First-principles data

Q: What does rev-vdW-DF2 give for the reaction SiCl3I* → SiCl3* + I* on Si/Ti-terminated C54-TiSi2(131) (axes a < b < c) (remark: it probably has a faster way to split)?
A: The Si-I bond length in the transition state (breaking bond) is 3.42 angstrom, the transition-state imaginary-mode wavenumber with immobile slab atoms, sign dropped is 26 1/cm, the net Bader charge on the adsorbate in the activated complex is -1.03 e and the E_ZPE(TS) − E_ZPE(IS) is 0.00 eV.